First-principles data

1. monoclinic hafnia (P2₁/c), Zr_Hf–Nᵢ pair, charge 0, spin 1/2, about C1 symmetry, nucleus: O with 3 Hf at 2.04 to 2.15 Å, 2.51 Å from the atom with the most spin: DD-PBE0 on HSE06 geometries (remark: this charge is never the stable one) isotropic ¹⁷O hyperfine constant A_iso -14.3 MHz, anisotropic part b of the ¹⁷O hyperfine interaction (A∥ = a_iso + 2b) -8.85 MHz, ¹⁷O quadrupolar coupling constant C_Q 0.86 MHz, Voronoi spin population of the atom 0.050 electrons